Calculated properties

| compound | symmetry | method | result |
|---|---|---|---|
| Ti2Co3Al | No. 166 | HSE06 | volume 12.4 Å³ per atom |
| MoW5 | C2/m | PBEsol | lowest optical phonon at the zone centre (negative if imaginary) 127.2 cm⁻¹ |